Computed values

Within DD-r2SCANH, YPbO₂Cl (I4mm, no. 107) is found to have a computed smallest direct gap of 5.260 eV.

Within r2SCAN+rVV10, In₂SnSi₃O₁₁ (P1, no. 1) is found to have a volume of 13.9 Å³ per atom.

La3In2 (Immm) was studied in SG4 (remark: without LO-TO splitting), where its highest zone-center phonon equals 157 cm⁻¹.

Within MS1, ZnAl₂GeN₄ (Pm, no. 6) is found to have a computed smallest direct gap of 1.767 eV.

InGaB3P5 (Cm) was studied in HSE06 (remark: doubtful: it includes the strain energy of another functional's geometry), where its formation energy equals -0.19 eV per atom.

Within PBEsol, Ca₂Ga₃Si (Cm, no. 8) is found to have a volume of 20.2 Å³ per atom.

Within LDA, Mg4P2O (I4/mmm) is found to have an elastic constant C33 of 171.7 GPa, an elastic constant C44 of 56.13 GPa, a Poisson's ratio (Hill average) of 0.234, a longitudinal speed of sound in a polycrystal of 7.878 km/s, a transverse speed of sound in a polycrystal of 4.643 km/s and an elastic Debye temperature of 621.7 K.

Within GFN1-xTB (tight binding), Sn₂Ge₅Si (P3m1, no. 156) (uniaxial strain ∥ [0001]: -1.5%) is found to have a volume of 25.8 Å³ per atom.

CuSiTe₃ (R3̄, no. 148) was studied in r2SCAN+D3(BJ), where its computed band gap equals 0.00 eV.

Within PET-MAD-S 1.6 (machine-learned potential), Ta2Ir (I4/mmm) is found to have a volume of 16.7 Å³ per atom.

MnZnGa (P4/nmm, no. 129) was studied in optB88-vdW, where its magnetic moment equals 0.84 μB per atom.

zincblende gallium monoarsenide was studied in PBEsol, where its computed smallest direct gap equals 0.426 eV. Measurements on it find a band gap of 1.42 eV (cubic, direct).

bismuth oxytelluride (I4/mmm, no. 139) (ε_biax = +1.6% in the (110) plane) was studied in r2SCAN, where its lowest optical phonon at the zone centre (negative if imaginary) equals -31.54 cm⁻¹.

Within r2SCAN, RuPtNi₂Ge₂ (P4mm, no. 99) is found to have a density of states within about 0.2 eV of the Fermi level of 0.776 states/eV per atom, a spin polarisation near the Fermi level of -48.33 %, a largest spin moment on one atom of 0.796 μB, a Drude plasma energy (mean over directions) of 2.972 eV, a Drude plasma energy (in the basal plane) of 3.066 eV and a Drude plasma energy (along c) of 2.774 eV.

HfZrS₄ (P3̄m1, no. 164) (1:1 superlattice) was studied in rev-vdW-DF2 (remark: doubtful: two programs disagree under rev-vdW-DF2), where its lattice thermal conductivity along the c axis at 300 K equals 1.639 W/(m K).

Within MEAM (force field), Fe4Al3 (I4/mmm) (+4.5% uniaxial strain along [001]) (remark: without LO-TO splitting) is found to have a highest zone-center phonon of 348 cm⁻¹.